Calculated properties

Compound  Case  Theory  Ionization potential [eV]
tetragonal germania  (110) facet, 12.5 Å film  revPBE+D3(BJ)  7.75